Simulation summary

Task: estimate the DFT-LDA result for rutile TiO2 with 1 Sc for Ti and 1 V for Ti in 16 formula units (lowest arrangement found, stress-free, space group Cm, the ideal rutile cell's axes a ≤ b) (remark: not checked against measurements; undoped rutile TiO2 comes out much too soft; includes local shifts around the defects).
Answer: mean polar displacement of Ti along a 0.011 Å, mean polar displacement of Ti along b 0.011 Å and mean polar displacement of Ti along c 0.014 Å

Task: estimate the DFT-LDA result for rutile TiO2 with 1 Zn for Ti and 1 interstitial Zn in 8 formula units (lowest arrangement found, stress-free, space group Cm, the ideal rutile cell's axes a ≤ b) (remark: not checked against measurements; functionals give different forms of the rutile cell; functionals disagree on whether it's polar; the relaxation didn't fully converge; undoped rutile TiO2 comes out much too soft; includes local shifts around the defects).
Answer: mean polar displacement of Ti along a 0.062 Å, mean polar displacement of Ti along b 0.077 Å, mean polar displacement of Ti along c 0.000 Å and ionic polarization from formal charges 12.0 μC/cm²